| Crystal | Space group | Case | Functional | Remark | Surface energy σ [J/m²] |
|---|---|---|---|---|---|
| Al3MgCa(103) slab | I-4m2 | - | DFT (r2SCAN) | - | 0.93 |
| tetragonal Pb2CsCl5(101) slab | I4/mcm | - | r²SCAN+rVV10 | - | 0.28 |
| MoPt8Ba8Te7O48(0001) slab | P312 | - | DFT (r2SCAN) | - | 0.88 |
| CuHfSiAs(111) slab | P4/nmm | - | r²SCAN+rVV10 | - | 1.77 |
| L12 Au3Ag(221) slab | Pm-3m | - | DFT (r2SCAN) | - | 1.01 |
| Ca3GaO | Pm-3m | (110) surface | DFT (r2SCAN) | - | 1.05 |
| Ac2OsO6 | P21/c | (011) surface | r²SCAN+rVV10 | - | 0.82 |
| Sn2Ni2Sm(012) slab | P21/m | ISPIN = 1 | DFT (r2SCAN) | - | 1.23 |
| Pt3Li(211) slab | Pm-3m | - | DFT (r2SCAN) | - | 1.83 |
| Sn3Cu8AsS12(12-1) slab | P1 | - | DFT (r2SCAN) | - | 0.34 |
| AuLaSb2(112) slab | P4/nmm | - | r²SCAN+rVV10 | - | 0.90 |
| Sn16Cd8Be8SbP31(1-11) slab | P1 | - | DFT (r2SCAN) | may be polar | 0.85 |